r2SCAN meta-GGA run on cubic BiSr₃Br₃ (Pm-3m) finished: mass per unit volume = 4.347 g/cm^3, average distance from each atom to its closest neighbor = 3.239 Å, lattice parameter a = 6.478 Å, mean bond length between the Bi site and its 6 nearest neighbours = 3.239 Å
r2SCAN meta-GGA run on orthorhombic Zn₂Cd₂BeS₅ (Imm2) finished: mass per unit volume = 4.238 g/cm^3, average distance from each atom to its closest neighbor = 2.328 Å, lattice parameter a = 3.823 Å, unit cell dimension b = 3.824 Å, length of lattice vector c = 28.13 Å, mean bond length between the S site and its 4 nearest neighbours = 2.380 Å
r2SCAN meta-GGA run on trigonal Sc₂S (P-3m1) finished: mass per unit volume = 3.245 g/cm^3, average distance from each atom to its closest neighbor = 2.563 Å, lattice parameter a = 3.541 Å, length of lattice vector c = 5.746 Å, mean bond length between the S site and its 6 nearest neighbours = 2.563 Å
HSE06 hybrid DFT run on monoclinic Al₂AgLiTeSe₃ (Cm) finished: mass per unit volume = 4.382 g/cm^3, average distance from each atom to its closest neighbor = 2.485 Å, lattice parameter a = 7.922 Å, unit cell dimension b = 8.110 Å, length of lattice vector c = 7.405 Å, lattice angle β of the conventional cell = 121.8 °